AuSbS2 [Pnma], at 3 gigapascals by GGA-PBEsol → computed smallest direct gap 0.897 eV
CrGa [P4/nmm] by SCAN+rVV10 → electronic density of states near the Fermi level (within about 0.2 eV) 0.429 states/eV per atom, mean Fermi velocity ⟨vF⟩ 4.094 10⁵ m/s
SrAg2Se2 [C2/c] by GGA-PBEsol → electron effective mass m* 0.16 m₀
MnCu4In [F-43m], spin arrangement: tetrahedral by GGA-PBEsol → net magnetic moment μ 0.00 μ_B/atom
C28H10F8S4 [P21/c] by r2SCAN+D3(BJ) → computed smallest direct gap 1.846 eV
HfIr8 [I4/mmm] by GGA-PBEsol → volume per atom 14.6 A^3/atom
NaMnPO5 [P-1] by PBEsol+DMFT → highest long-lived on-site d-electron moment in the paramagnetic (PM) phase 2.882 μB, largest instantaneous d-shell moment m_inst 3.081 μB
CrMnPt6 [P4/mmm], ε_biax = +2% in the (110) plane by LAK → electronic density of states near the Fermi level (within about 0.2 eV) 0.826 states/eV per atom, spin polarisation near the Fermi level 40.55 %, maximum atom-resolved spin moment 4.122 μB